DFT results

formula  symmetry  system  method  remark  electron affinity χ [eV]  observed
C2H7GdO8S  P-1  (01-1) surface, ending in H (out of HO) over H (out of GdC2H2O2), O, O, H, H, H, GdC2HO2 (out of GdC2H2O2), O (out of HO) and O, from the bulk band edges  hybrid DFT (HSE06)  -  0.6  -
F8 Ge1 Sr2  C2/m  (100) surface, top layer Sr, then 3 F, from the bulk band edges  hybrid DFT (HSE06)  -  0.1  -
O1 Pr1 Sb1 Zn1  P4/nmm  (101) surface, top layer Sb, then ZnO, from the bulk band edges  DFT (r2SCAN)  4f levels left out  4.0  -
ordered Ba0.25Sr0.75TiO3  P4/mmm  (001) surface, top layer BaO, then TiO2, from the bulk band edges  hybrid DFT (HSE06)  -  0.4  -
TlTbSe2  R-3m  (0001) surface, ending in half a plane of Tl over Se, from the bulk band edges  hybrid DFT (HSE06)  4f levels left out  2.0  -
Fe11 O12  P-1  (010) surface, top layer 0.5 Fe (out of Fe4O3), then Fe3O4, Fe4O3 and O, from the bulk band edges  r2SCAN+U  -  2.9  -
C5H10ErNO8  P21  (101) surface, ending in O (out of NO2) over 2 O (out of C2H5O2), half a plane of H, C, C2H5 (out of C2H5O2), NO (out of NO2) and 2 O, from the bulk band edges  r2SCAN+rVV10  4f levels left out  2.7  -
Al5C3N  P63/mmc  (10-12) surface, ending in half a plane of Al over Al, half a plane of N, C, half a plane of Al and Al, from the bulk band edges  DFT (r2SCAN)  -  2.2  -
F6 Ir1 Ni1  P-31c  (10-10) surface, top layer NiF4, then Ir2F4, from the bulk band edges  hybrid DFT (HSE06)  -  5.9  -
monazite-type LaAsO4  P21/c  (010) surface, ending in half a plane of O over O, from the bulk band edges  hybrid DFT (HSE06)  -  2.0  -
C3 Co1 N3 Sr3  P63/m  (11-20) surface, top layer N (out of SrN), then Sr (out of SrN), N (out of SrN), C, Sr (out of SrN) and SrCN, from the bulk band edges  DFT (r2SCAN)  -  1.3  -
ZnBeTe2  I-42d  (101) surface, ending in half a plane of Zn over Te, from the bulk band edges  hybrid DFT (HSE06)  -  2.8  -
Gd11Y5O24  C2  (110) surface, ending in GdO2 over Y2O2, GdO2, GdO3, 2 Gd and GdO3, from the bulk band edges  DFT (r2SCAN)  -  0.9  -
F1 Mg1 Sb1 Sr1  P4/nmm  (100) surface, top layer F1 Mg1 Sb1 Sr1, then F1 Mg1 Sb1 Sr1, from the bulk band edges  hybrid DFT (HSE06)  -  2.4  -
β-GaTe  -  (0001) surface, top layer Te, then Ga, from the bulk band edges  hybrid DFT (HSE06)  -  4.0  -
C16H10AgClN2O4  Pc  (010) surface, top layer O, then 2 H (out of C2H2N2), 2 C (out of C2H), ClO (out of C2H2ClO), C2H2O2, C2H2 (out of C2H2ClO), H (out of C2H), H, AgC2, 2 C, C2N2 (out of C2H2N2) and CH2, from the bulk band edges  r2SCAN+rVV10  -  5.1  -
P2 Rb1 S7 V1  C2  (001) surface, top layer half a layer of Rb, then S, from the bulk band edges  hybrid DFT (HSE06)  -  2.6  -
tavorite V(PO4)F  -  (110) surface, top layer half a layer of V, then O, from the bulk band edges  hybrid DFT (HSE06)  -  6.9  -
moissanite-6H (SiC)  -  (10-10) surface, top layer SiC, then SiC, from the bulk band edges  DFT (r2SCAN)  -  3.5  SiC (6H, P63mc): electron affinity 3.7 eV (300 K)
Al1 Ga1 O3  R32  (0001) surface, top layer Al, then 3 O, from the bulk band edges  hybrid DFT (HSE06)  -  1.4  -
Ba6 S8 Zr1  Fm-3m  (210) surface, top layer S, then 2 Ba (out of Ba4S2) and S, from the bulk band edges  hybrid DFT (HSE06)  -  1.6  -
CdZn3O4  Pmn21  (010) surface, ending in CdZnO over O, from the bulk band edges  hybrid DFT (HSE06)  -  4.5  -
As1 Cs3 Se4  Pnma  (001) surface, top layer Se, then 2 Cs, from the bulk band edges  r2SCAN+rVV10  -  2.5  -
F6 Rb1 Sb1  R-3  (01-12) surface, top layer F, then F, from the bulk band edges  DFT (r2SCAN)  -  3.9  -
B4 Bi2 O10 Sr1  P-1  (010) surface, top layer half a layer of O, then B, from the bulk band edges  hybrid DFT (HSE06)  -  1.8  -
Cr1 La1 S3  Pnma  (100) surface, top layer S, then La, from the bulk band edges  DFT (r2SCAN)  -  4.8  -
La2 Mo1 O6  I-42m  (101) surface, top layer La, then O, from the bulk band edges  DFT (r2SCAN)  -  2.0  -
Ba1 Br1 H1 O1  Pnma  (100) surface, top layer Br, then O, from the bulk band edges  DFT (r2SCAN)  -  2.1  -
Rb2C6O4Br2·2H2O  P21/c  (011) surface, top layer H, then Rb, from the bulk band edges  hybrid DFT (HSE06)  -  2.6  -
Ag1 Cu1 In2 Se2 Te2  C2  (110) surface, top layer Ag, then Se, from the bulk band edges  hybrid DFT (HSE06)  -  4.6  -
Ba1 Ca2 Ge3 O9  P-1  (001) surface, top layer O, then 2 O, from the bulk band edges  DFT (r2SCAN)  -  2.0  -
Ge5Si11  P1  (010) surface, ending in Ge over Si and Si, from the bulk band edges  DFT (r2SCAN)  -  4.2  -